Calculated properties

tetragonal Hg2S2SnTe (space group I4/mmm, No. 139) (4.5 GPa) was studied in LDA, where its calculated band-gap energy equals 0.00 eV.
triclinic AlGaIn2Se4 (space group P1, No. 1) was studied in PBEsol, where its formation energy equals -0.54 eV/atom.
L12 HfPt3 (space group Pm-3m, No. 221) was studied in r2SCAN, where its bulk elastic modulus equals 255 GPa.
Cs2IrCl4IBr (space group I4mm) was studied in revTPSS (remark: doubtful: the smearing may have much effect on the result), where its maximum local spin moment equals 0.616 μB.